Simulation summary

At the PBE barriers and bonds in kinetic Monte Carlo level, Au deposited at 330 K and 0.5 ML/s on Pd(100) under −2% strain shows a base-10 logarithm of the areal density of islands in cm⁻² of 12.68 and a bare area fraction of the seed at θ = 1 ML of 4.95 %.